Within DFT (PBEsol), 2H-GaAs is found to have an elastic Debye temperature of 331.6 K. In experiments on GaAs (zincblende, F-43m), the Debye temperature is 344 K (300 K).
ordered ZnS₀.₂₅Se₀.₅Te₀.₂₅ [No. 156] was studied in DFT (PBEsol), where its elastic Debye temperature equals 268.7 K.
ordered Si₀.₅Sn₀.₅ [No. 25] was studied in r2SCAN+D3(BJ)-ATM, where its elastic Debye temperature equals 316.0 K.
Within DFT (PBE), CsLiS [P63/mmc] is found to have an elastic Debye temperature of 235.6 K.